Simulation summary

tetragonal BaAcCrO$_4$ (No. 107); r²SCAN+U; zz component of the Ba electric-field-gradient tensor in its principal axis system -1.60 ×10²¹ V/m²; η$_Q$(Ba) 0.02; Ba quadrupolar coupling magnitude 9.16 MHz; maximum barium nuclear quadrupole resonance (NQR) frequency 4.58 MHz; zz component of the Cr electric-field-gradient tensor in its principal axis system 1.19 ×10²¹ V/m²; η$_Q$(Cr) 0.02
Nb4InC2O (P-6m2); r²SCAN; zz component of the In electric-field-gradient tensor in its principal axis system -22.7 ×10²¹ V/m²; η$_Q$(In) 0.00; In quadrupolar coupling magnitude 424 MHz; maximum indium nuclear quadrupole resonance (NQR) frequency 70.7 MHz; zz component of the C electric-field-gradient tensor in its principal axis system 0.37 ×10²¹ V/m²; η$_Q$(C) 0.00